First-principles data

V2OF5 (space group P1); r2SCAN+U; V root mean square displacement (1D RMSD) at 0 K: 0.038 Å; O root mean square displacement (1D RMSD) at 0 K: 0.060 Å; F root mean square displacement (1D RMSD) at 0 K: 0.063 Å
Sr(111) in contact with orthorhombic perovskite-type LaInO3(010); r2SCAN+rVV10 with HSE06 band edges (remark: the interface didn't stay intact); φ_Bn: 0.74 eV
R-Nb2O5 (space group C2/m), Cl on O's site, site 4i at 0.15 0 0.51, in the growth that favours it most; r2SCAN with HSE06 band edges (remark: further charges may be stable); formation energy (E_F = E_g/2): -0.07 eV
ZrPdGa2 (space group Cmcm); r2SCAN; E_hull: 11 meV/atom
PbCrO3 (space group Pm-3m); r2SCAN; quadratic spin-wave dispersion coefficient: 233 meV Å²; exchange stiffness coefficient: 3.3 pJ/m
RbCeSeS (space group R3m); r2SCAN+rVV10 shifted to the HSE06 gap; refractive index for 589 nm light polarised normal to the c axis: 2.13; refractive index for 589 nm light polarised parallel to the c-axis: 2.01
a-Si26Te74; r2SCAN with HSE06's shift (remark: a learned potential made the glass; this method failed a lab check: Tauc gap, between like materials); theoretical band gap energy by the Tauc method: 0.955 eV
La3IrSn2 (space group Pnma), Ir-193 Moessbauer spectrometry; r2SCAN; iridium quadrupole splitting Δ: 8.08 mm/s; Ir-site V_zz: 52.0 ×10²¹ V/m²; iridium electric field gradient (EFG) asymmetry parameter: 0.23